First-principles data

We ran r2SCAN+rVV10 with HSE06 band edges on S_i in ordered GeSe0.75S0.25 [#2] (remark: further charges may be stable) and found that its (2+/0) defect level above the top of the valence band is 0.11 eV, its (2+/0) defect level below the bottom of the conduction band is 1.34 eV, its (0/2−) defect level above the top of the valence band is 1.00 eV and its (0/2−) defect level below the bottom of the conduction band is 0.46 eV. When Vac_Cu in Cu2CdSiSe2S2 [#5] is calculated with HSE, the (0/−) defect level above the top of the valence band is 0.10 eV and the (0/−) defect level below the bottom of the conduction band is 1.77 eV. We ran HSE on Vac_O in La2SiO4Se [#57] (8e Wyckoff site, (x, y, z) = (0.23, 0.58, 0.03)) (remark: further charges may be stable) and found that its (2+/0) defect level above the top of the valence band is 0.93 eV, its (2+/0) defect level below the bottom of the conduction band is 2.82 eV, its (0/2−) defect level above the top of the valence band is 3.33 eV and its (0/2−) defect level below the bottom of the conduction band is 0.42 eV. We ran HSE on C_N in sinoite (Si2N2O) and found that its (+/0) defect level above the top of the valence band is 0.13 eV, its (+/0) defect level below the bottom of the conduction band is 6.48 eV, its (0/−) defect level above the top of the valence band is 2.68 eV and its (0/−) defect level below the bottom of the conduction band is 3.92 eV.